First-principles data

| Formula | Space group | System | Theory | Pair association energy (negative favors association) [eV] |
|---|---|---|---|---|
| Sn<sub>2</sub>Al<sub>19</sub>Cu<sub>3</sub>Ca<sub>6</sub> | P2 | far pair | MACE-MPA-0 (machine-learned potential) | 0.342 |